Computed values

According to r2SCAN, Ba-doped polar orthorhombic Hf0.5Zr0.5O2 (Pca2₁) with Ba on 3.12% of cation sites and charge-compensating vacancies on 1.56% of O sites ((001) film at 0% biaxial strain, one quasi-random Zr16Hf15BaO63 cell, uniform polarization reversal through the tetragonal structure) (remark: the same calculation in r2SCAN+rVV10 missed its lab check; the tetragonal structure is no minimum here, so the path may pass by others; real films switch at far lower fields) has an intrinsic coercive field from the path's steepest slope (forward) of 12.0 MV/cm and an intrinsic coercive field from the path's steepest slope (backward) of 5.6 MV/cm.
At the PBEsol level, Er-doped polar orthorhombic HfO2 (Pca2₁) with Er on 6.25% of cation sites and charge-compensating vacancies on 1.56% of O sites ((001) film at 0% biaxial strain, one quasi-random Hf30Er2O63 cell, uniform polarization reversal with oxygen crossing the cation planes, through Pbcm) (remark: the same calculation in r2SCAN+rVV10 missed its lab check; real films switch at far lower fields) shows an intrinsic coercive field from the path's steepest slope (forward) of 19.2 MV/cm and an intrinsic coercive field from the path's steepest slope (backward) of 18.8 MV/cm.
At the r2SCAN level, Ba,Ta-codoped polar orthorhombic ZrO2 (Pca2₁) with 3.12% Ba and 6.25% Ta on the cation sites (stress-free, one quasi-random Zr29Ta2BaO64 cell, uniform polarization reversal with oxygen crossing the cation planes, through Pbcm) (remark: the same calculation in r2SCAN+rVV10 missed its lab check; real films switch at far lower fields) shows an intrinsic coercive field from the path's steepest slope (forward) of 14.5 MV/cm and an intrinsic coercive field from the path's steepest slope (backward) of 15.3 MV/cm.
According to LDA, polar orthorhombic (Pca2_1) HfO2, Y on 12.5% of cation sites, Ti on 6.25% of cation sites, compensating O vacancies on 3.12% of O sites (stress-free, one quasi-random Hf26Y4Ti2O62 cell, uniform polarization reversal with oxygen crossing the cation planes, through Pbcm) (remark: the same calculation in r2SCAN+rVV10 missed its lab check; the polar phase is strongly distorted; real films switch at far lower fields) has an intrinsic coercive field from the path's steepest slope (forward) of 17.6 MV/cm and an intrinsic coercive field from the path's steepest slope (backward) of 27.2 MV/cm.
According to LDA, Sc-doped polar orthorhombic HfO2 (Pca2₁) with Sc on 6.25% of cation sites and charge-compensating vacancies on 1.56% of O sites ((001) film at -1% biaxial strain, one quasi-random Hf30Sc2O63 cell, uniform polarization reversal with the polar and spacer layers swapping roles) (remark: the same calculation in r2SCAN+rVV10 missed its lab check; real films switch at far lower fields) has an intrinsic coercive field from the path's steepest slope (forward) of 14.8 MV/cm and an intrinsic coercive field from the path's steepest slope (backward) of 13.7 MV/cm.
According to r2SCAN, (Zn, Ti)-codoped w-GaN with Zn on 8.33% and Ti on 8.33% of cation sites ((0001) film at +2% biaxial strain, one quasi-random Ga40Zn4Ti4N48 cell, uniform polarization reversal through the layered hexagonal structure) (remark: the same calculation in r2SCAN+rVV10 missed its lab check; real films switch at far lower fields) has an intrinsic coercive field from the path's steepest slope (forward) of 30.1 MV/cm and an intrinsic coercive field from the path's steepest slope (backward) of 29.6 MV/cm.
According to PBEsol, La,Ta-codoped polar orthorhombic HfO2 (Pca2₁) with 6.25% La and 6.25% Ta on the cation sites ((001) film at -2% biaxial strain, one quasi-random Hf28La2Ta2O64 cell, uniform polarization reversal with oxygen crossing the cation planes, through Pbcm) (remark: the same calculation in r2SCAN+rVV10 missed its lab check; real films switch at far lower fields) has an intrinsic coercive field from the path's steepest slope (forward) of 18.2 MV/cm and an intrinsic coercive field from the path's steepest slope (backward) of 16.6 MV/cm.
At the LDA level, anion-doped polar o-HfO2 with 3.12% of the anion sites occupied by N and 1.56% of the O sites vacant as charge compensation ((001) film at -2% biaxial strain, Hf32O61N2 cell, uniform polarization reversal with the polar and spacer layers swapping roles) (remark: the same calculation in r2SCAN+rVV10 missed its lab check; real films switch at far lower fields) shows an intrinsic coercive field from the path's steepest slope (forward) of 16.1 MV/cm and an intrinsic coercive field from the path's steepest slope (backward) of 12.0 MV/cm.